First-principles data

According to HSE06 ΔSCF on r2SCAN+rVV10 geometries, a surface Si atom (bonded to 3 Si, and to N of the adsorbate; 0.2 Å below the adsorbate-free surface's top heavy atom) beside intact adsorbed SiMe3(NHSiMe3) on clean Si(100)-p(2×2) with buckled dimers (coverage 0.85 per nm²) (remark: its lab check passed, but had no case like this; at best metastable, as a reacted form is lower) has a Si 2p3/2 core-level binding energy (CLBE, from the surface's pre-adsorption vacuum level, aligned to one measured peak) of 105.20 eV and a Si 2p3/2 binding energy shift relative to the substrate peak of 0.90 eV.